Computed values

1. gaseous MoCp2Cl2, name: dichlorobis(cyclopentadienyl)molybdenum: ωB97X-D3(BJ) ∠(Cp_cent–Mo–Cp_cent) 139 deg